1. tetragonal CrB (space group I41/amd): DFT (r2SCAN) flat-surface solar absorptance 38 %, −ε′/ε″ (633 nm) 0.29, optical reflectivity at a wavelength of 633 nm 58 %, reflectance contrast between polarisations at 633 nm 2 points, principal plasma energy ratio ħω_p,mid/ħω_p,max 0.98
2. tetragonal ZrGeSb (space group P4/nmm): DFT (r2SCAN) flat-surface solar absorptance 49 %, −ε′/ε″ (532 nm) 0.00, optical reflectivity at a wavelength of 532 nm 50 %, visible light transmittance of a film 10 nm thick 20 %, reflectance contrast between polarisations at 532 nm 0 points
3. hexagonal Mg2PtSi (space group P6_3/mmc): DFT (r2SCAN) flat-surface solar absorptance 52 %, −ε′/ε″ (633 nm) 0.00, optical reflectivity at a wavelength of 633 nm 48 %, visible light transmittance of a film 10 nm thick 26 %, reflectance contrast between polarisations at 633 nm 8 points, mean interband contribution to Im ε between 800 and 2500 nm 8.4
4. tetragonal In2Te (space group I4/mmm): r2SCAN+rVV10 flat-surface solar absorptance 40 %, −ε′/ε″ (633 nm) 0.00, optical reflectivity at a wavelength of 633 nm 61 %, visible light transmittance of a film 10 nm thick 11 %, reflectance contrast between polarisations at 633 nm 1 points
5. monoclinic LiSn (space group P2/m): DFT (r2SCAN) flat-surface solar absorptance 25 %, −ε′/ε″ (800 nm) 1.08, optical reflectivity at a wavelength of 800 nm 71 %, visible light transmittance of a film 10 nm thick 21 %, reflectance contrast between polarisations at 800 nm 44 points, principal plasma energy ratio ħω_p,mid/ħω_p,max 0.84
6. orthorhombic PtSn4 (space group Ccce): DFT (r2SCAN) flat-surface solar absorptance 32 %, −ε′/ε″ (532 nm) 0.33, optical reflectivity at a wavelength of 532 nm 67 %, visible light transmittance of a film 10 nm thick 12 %, reflectance contrast between polarisations at 532 nm 8 points, principal plasma energy ratio ħω_p,mid/ħω_p,max 0.93
7. tetragonal BaMg2Ge2 (space group I4/mmm): DFT (r2SCAN) flat-surface solar absorptance 54 %, −ε′/ε″ (555 nm) 0.00, optical reflectivity at a wavelength of 555 nm 48 %, visible light transmittance of a film 10 nm thick 24 %, reflectance contrast between polarisations at 555 nm 5 points
8. tetragonal Th5SbTe4 (space group I4/m): DFT (r2SCAN) flat-surface solar absorptance 42 %, −ε′/ε″ (800 nm) 1.61, optical reflectivity at a wavelength of 800 nm 75 %, visible light transmittance of a film 10 nm thick 60 %, reflectance contrast between polarisations at 800 nm 0 points, principal plasma energy ratio ħω_p,mid/ħω_p,max 0.97
9. cubic Sn3Sb2Te3 (space group Pm-3m): DFT (r2SCAN) flat-surface solar absorptance 23 %, −ε′/ε″ (633 nm) 0.55, optical reflectivity at a wavelength of 633 nm 73 %, visible light transmittance of a film 10 nm thick 13 %, reflectance contrast between polarisations at 633 nm 0 points, mean interband contribution to Im ε between 800 and 2500 nm 71.3
10. spinel CuRh2S4 (space group Fd-3m): DFT (r2SCAN) flat-surface solar absorptance 60 %, visible light transmittance of a film 200 nm thick 0.0 %, principal plasma energy ratio ħω_p,mid/ħω_p,max 1
11. tetragonal Pd6SnTe2 (space group I4mm): DFT (r2SCAN) flat-surface solar absorptance 37 %, −ε′/ε″ (350 nm) 0.13, optical reflectivity at a wavelength of 350 nm 37 %, visible light transmittance of a film 10 nm thick 26 %, reflectance contrast between polarisations at 350 nm 6 points, principal plasma energy ratio ħω_p,mid/ħω_p,max 1
12. orthorhombic SrIn4 (space group Imma): DFT (r2SCAN) flat-surface solar absorptance 22 %, −ε′/ε″ (350 nm) 1.33, optical reflectivity at a wavelength of 350 nm 69 %, visible light transmittance of a film 10 nm thick 21 %, reflectance contrast between polarisations at 350 nm 18 points
13. trigonal NaZr3AsS4 (space group P3m1): r2SCAN+rVV10 flat-surface solar absorptance 64 %, −ε′/ε″ (633 nm) 0.00, optical reflectivity at a wavelength of 633 nm 14 %, visible light transmittance of a film 10 nm thick 69 %, reflectance contrast between polarisations at 633 nm 4 points, principal plasma energy ratio ħω_p,mid/ħω_p,max 1
14. trigonal AgAuTe2 (space group P-3m1): r2SCAN+rVV10 flat-surface solar absorptance 33 %, −ε′/ε″ (633 nm) 0.62, optical reflectivity at a wavelength of 633 nm 55 %, visible light transmittance of a film 10 nm thick 42 %, reflectance contrast between polarisations at 633 nm 23 points, mean interband contribution to Im ε between 800 and 2500 nm 30.7
15. cubic LiCaAu2 (space group Fm-3m): DFT (r2SCAN) flat-surface solar absorptance 34 %, −ε′/ε″ (633 nm) 0.27, optical reflectivity at a wavelength of 633 nm 62 %, visible light transmittance of a film 10 nm thick 24 %, reflectance contrast between polarisations at 633 nm 0 points, principal plasma energy ratio ħω_p,mid/ħω_p,max 1
16. rhombohedral Y3Pd4 (space group R-3): DFT (r2SCAN) flat-surface solar absorptance 42 %, −ε′/ε″ (633 nm) 0.36, optical reflectivity at a wavelength of 633 nm 55 %, visible light transmittance of a film 10 nm thick 38 %, reflectance contrast between polarisations at 633 nm 0 points, principal plasma energy ratio ħω_p,mid/ħω_p,max 0.92
17. tetragonal SrCdBi2 (space group I4/mmm): DFT (r2SCAN) flat-surface solar absorptance 49 %, −ε′/ε″ (250 nm) 0.88, optical reflectivity at a wavelength of 250 nm 59 %, visible light transmittance of a film 10 nm thick 25 %, reflectance contrast between polarisations at 250 nm 7 points
18. monoclinic Ca2Pt2Ga (space group C2/c): DFT (r2SCAN) flat-surface solar absorptance 44 %, −ε′/ε″ (633 nm) 0.18, optical reflectivity at a wavelength of 633 nm 53 %, visible light transmittance of a film 10 nm thick 34 %, reflectance contrast between polarisations at 633 nm 30 points, mean interband contribution to Im ε between 800 and 2500 nm 36.3
19. CuIr2Te4 (space group P2/m): DFT (r2SCAN) flat-surface solar absorptance 49 %, visible light transmittance of a film 200 nm thick 0.0 %, principal plasma energy ratio ħω_p,mid/ħω_p,max 0.96
20. monoclinic LuMg2S3 (space group C2/m): DFT (r2SCAN) flat-surface solar absorptance 66 %, visible light transmittance of a film 200 nm thick 6 %
21. GeSb (space group Fm-3m): DFT (r2SCAN) flat-surface solar absorptance 9 %, −ε′/ε″ (633 nm) 3.13, optical reflectivity at a wavelength of 633 nm 91 %, visible light transmittance of a film 10 nm thick 15 %
22. CaInAl (space group Pnma): DFT (r2SCAN) flat-surface solar absorptance 42 %, −ε′/ε″ (350 nm) 0.80, optical reflectivity at a wavelength of 350 nm 65 %, visible light transmittance of a film 10 nm thick 15 %, reflectance contrast between polarisations at 350 nm 7 points, principal plasma energy ratio ħω_p,mid/ħω_p,max 0.91
23. tetragonal ScRh4PtP (space group P4/mmm): DFT (r2SCAN) flat-surface solar absorptance 40 %, −ε′/ε″ (450 nm) 0.00, optical reflectivity at a wavelength of 450 nm 56 %, reflectance contrast between polarisations at 450 nm 10 points
24. orthorhombic Y3Si2C2 (space group Cmmm): DFT (r2SCAN) flat-surface solar absorptance 54 %, −ε′/ε″ (633 nm) 0.00, optical reflectivity at a wavelength of 633 nm 43 %, visible light transmittance of a film 10 nm thick 35 %, reflectance contrast between polarisations at 633 nm 5 points